Formula & Space group & Method & Result \\
\hline
Hf4NiRu3 & Pmmm, #47 & r²SCAN & Hf 5d electron count per atom (filled states) 2.9; occupied Hf 5d band centre relative to E_F -2.98 eV; Ni 3d electron count per atom (filled states) 8.7; occupied Ni 3d band centre relative to E_F -2.70 eV; Ru 4d electron count per atom (filled states) 7.4; occupied Ru 4d band centre relative to E_F -2.91 eV \\
Cr3PdB3 & Cmcm, #63 & r²SCAN & Cr 3d electron count per atom (filled states) 5.0; occupied Cr 3d band centre relative to E_F -2.34 eV; Pd 4d electron count per atom (filled states) 9.0; occupied Pd 4d band centre relative to E_F -4.67 eV; B 2p electron count per atom (filled states) 2.6; occupied B 2p band centre relative to E_F -4.62 eV \\
RhSi3P3 & P2_1, #4 & r²SCAN & Rh 4d electron count per atom (filled states) 8.3; Rh 4d-band center vs. VBM (occupied states) -2.85 eV; Si 3p electron count per atom (filled states) 2.5; P 3p electron count per atom (filled states) 3.6; P 3p-band center vs. VBM (occupied states) -3.77 eV \\
TlPbBr3 & R3c & r²SCAN+rVV10 & Tl 6s electron count per atom (filled states) 2.0; Tl 6s-band center vs. VBM (occupied states) -3.72 eV; Tl 6p electron count per atom (filled states) 0.8; Pb 6s electron count per atom (filled states) 2.0; Pb 6s-band center vs. VBM (occupied states) -6.72 eV; Pb 6p electron count per atom (filled states) 1.4 \\
inverse weberite MnVF5·2H2O & - & r²SCAN+U & Mn 3d electron count per atom (filled states) 5.1; Mn 3d-band center vs. VBM (occupied states) -2.22 eV; V 3d electron count per atom (filled states) 2.9; V 3d-band center vs. VBM (occupied states) -2.35 eV; O 2p electron count per atom (filled states) 5.1; O 2p-band center vs. VBM (occupied states) -5.31 eV \\
BiZnCl5 & C2/c, #15 & r²SCAN+rVV10 & Bi 6s electron count per atom (filled states) 2.0; Bi 6s-band center vs. VBM (occupied states) -9.11 eV; Bi 6p electron count per atom (filled states) 1.8; Zn 3d electron count per atom (filled states) 10; Zn 3d-band center vs. VBM (occupied states) -5.48 eV; Cl 3p electron count per atom (filled states) 5.5 \\
K4Tl3ScO8 & R-3m, #166 & r²SCAN & K 3p electron count per atom (filled states) 5.9; K 3p-band center vs. VBM (occupied states) -12.42 eV; Tl 6s electron count per atom (filled states) 0.8; Tl 6s-band center vs. VBM (occupied states) -5.02 eV; Tl 6p electron count per atom (filled states) 0.7; Tl 6p-band center vs. VBM (occupied states) -2.50 eV \\
Ti4VB6 & Cmmm, #65 & r²SCAN & Ti 3d electron count per atom (filled states) 2.9; occupied Ti 3d band centre relative to E_F -1.81 eV; V 3d electron count per atom (filled states) 3.8; occupied V 3d band centre relative to E_F -2.66 eV; B 2p electron count per atom (filled states) 2.6; occupied B 2p band centre relative to E_F -4.12 eV \\
BiIrS2 & R-3m, #166 & r²SCAN & Bi 6s electron count per atom (filled states) 1.9; occupied Bi 6s band centre relative to E_F -10.88 eV; Bi 6p electron count per atom (filled states) 2.8; occupied Bi 6p band centre relative to E_F -2.87 eV; Ir 5d electron count per atom (filled states) 7.6; occupied Ir 5d band centre relative to E_F -3.01 eV \\
Cu5AgZn2 & Amm2, #38 & r²SCAN & Cu 3d electron count per atom (filled states) 9.8; occupied Cu 3d band centre relative to E_F -3.05 eV; Ag 4d electron count per atom (filled states) 9.8; occupied Ag 4d band centre relative to E_F -5.66 eV; Zn 3d electron count per atom (filled states) 10; occupied Zn 3d band centre relative to E_F -7.67 eV \\
Fr3Am(PO4)2 & P-3m1, #164 & r²SCAN & Am 6d electron count per atom (filled states) 1.3; Am 6d-band center vs. VBM (occupied states) -5.33 eV; Am 5f electron count per atom (filled states) 6.2; Am 5f-band center vs. VBM (occupied states) -0.53 eV; P 3p electron count per atom (filled states) 1.1; P 3p-band center vs. VBM (occupied states) -6.28 eV \\
C5H7NO5S & P2_1/c, #14 & r²SCAN+rVV10 & C 2p electron count per atom (filled states) 2.7; C 2p-band center vs. VBM (occupied states) -4.84 eV; H 1s electron count per atom (filled states) 0.7; H 1s-band center vs. VBM (occupied states) -5.04 eV; O 2p electron count per atom (filled states) 4.6; O 2p-band center vs. VBM (occupied states) -3.49 eV \\
ordered Hf0.25Ti0.75N & Pm-3m, #221 & r²SCAN & Hf 5d electron count per atom (filled states) 2.3; occupied Hf 5d band centre relative to E_F -5.24 eV; Ti 3d electron count per atom (filled states) 2.5; occupied Ti 3d band centre relative to E_F -3.78 eV; N 2p electron count per atom (filled states) 4.2; occupied N 2p band centre relative to E_F -5.53 eV \\
Ca3Mo2O7 & Cmc2_1, #36 & r²SCAN+U & Mo 4d electron count per atom (filled states) 3.8; Mo 4d-band center vs. VBM (occupied states) -3.99 eV; O 2p electron count per atom (filled states) 5.1; O 2p-band center vs. VBM (occupied states) -3.71 eV \\
Ni2PtP & Cmcm, #63 & r²SCAN & Ni 3d electron count per atom (filled states) 8.9; occupied Ni 3d band centre relative to E_F -2.15 eV; Pt 5d electron count per atom (filled states) 8.9; occupied Pt 5d band centre relative to E_F -3.83 eV; P 3p electron count per atom (filled states) 3.7; occupied P 3p band centre relative to E_F -6.38 eV \\
BaCa2Ag6 & P6/mmm, #191 & r²SCAN & Ba 5p electron count per atom (filled states) 6.0; occupied Ba 5p band centre relative to E_F -13.94 eV; Ag 4d electron count per atom (filled states) 9.9; occupied Ag 4d band centre relative to E_F -4.91 eV \\